Calculated properties

SrHgAs2O7 [P-1] by r2SCAN0+SOC -> calculated widest DOS gap near the Fermi level E_F 4.224 eV, calculated HOMO-LUMO gap 4.224 eV
orthorhombic CrFCl2 [Immm, no. 71], Br substitutional on Cl, 1/16 substitution by HSE06 -> calculated widest DOS gap near the Fermi level E_F 3.599 eV, calculated HOMO-LUMO gap 3.599 eV, cell spin magnetic moment 0.000 μ_B, largest local spin magnetic moment μ_spin 2.591 μ_B